Simulation summary

AgSrLiGeS4 [No. 82] by r2SCAN -> electron mass m* in the basal (ab) plane 0.52 m_0, electron effective mass along [001] 0.46 m_0
RbNaPtF6 [P312] by r2SCAN -> ⟨q_Bader⟩(Rb) 0.94 e, ⟨q_Bader⟩(Na) 0.91 e, ⟨q_Bader⟩(Pt) 2.02 e, ⟨q_Bader⟩(F) -0.65 e
AcRbTe2O8 [No. 12] by r2SCAN -> computed SOC-corrected minimum direct gap 2.77 eV
Mo5Nb3 [No. 229] by r2SCAN -> electronic density of states at the Fermi level N(EF) 0.48 per eV per atom
rutile RuO2 by r2SCAN -> spectral reflectance R(λ) at 450 nm 23 %, spectral reflectance R(λ) at 550 nm 37 %, spectral reflectance R(λ) at 633 nm 44 %, spectral reflectance R(λ) at 650 nm 44 %
Rb2KCoH6 [Fm-3m] by r2SCAN + spin-orbit coupling -> ΔSO 0.096 eV, VB spin splitting 0.00 meV, linear-in-k valence-band spin-splitting parameter 0.00 eV Å, energy separation of the spin-split conduction bands 0.00 meV, conduction-band spin-splitting coefficient α 0.00 eV Å
K3(O2)2Cl [Immm] by r2SCAN -> effective density of states for holes at T = 300 K 2.6e+20 cm⁻³, valence-band separation Ev1 − Ev2 within the VBM spin channel 0.12 eV, E_VBM − E_VBM(opposite spin) 0.56 eV
ZnPt14Nb [No. 123] by r2SCAN -> computed Eg 0.00 eV
Ti6C4As [No. 63] by r2SCAN -> electronic density of states at the Fermi level N(EF) 0.22 per eV per atom
ScMnLiF6 [No. 163] by HSE06 -> computed Eg 6.45 eV
C18H48GeSi4 [No. 146] by r2SCAN+rVV10 -> energy separation between the two highest valence bands 0.00 eV
AgLa2C2 [No. 15] by r2SCAN -> electronic density of states at the Fermi level N(EF) 0.55 per eV per atom
BiPbIO6 [No. 149] by r2SCAN -> volume 16.1 A^3/atom
SbH3C2O4F6 [Cc] by r2SCAN+rVV10 -> effective mass of holes at 4° to the c-axis 11 m_0, effective mass of holes at 4° to the bc-plane normal 25 m_0, b-axis hole mass mh,b 38 m_0
Ca2Rb3H4F3 [No. 71] by r2SCAN shifted to the HSE06 gap -> threshold energy for direct absorption of 1 per micrometer 5.00 eV, computed absorption onset relative to the band gap 0.06 eV, threshold energy for direct absorption of 10 per micrometer 5.15 eV, optical absorption coefficient for vertical transitions at a wavelength of 589 nm 0.00 per μm, ideal PCE at 0.5 μm absorber thickness (direct transitions only) 0.0 %
Sc2Sr2O5 [No. 123] by r2SCAN shifted to the HSE06 gap -> threshold energy for direct absorption of 1 per micrometer 4.81 eV, computed absorption onset relative to the band gap 1.31 eV, threshold energy for direct absorption of 10 per micrometer 5.81 eV, optical absorption coefficient for vertical transitions at a wavelength of 589 nm 0.00 per μm, ideal PCE at 0.5 μm absorber thickness (direct transitions only) 0.0 %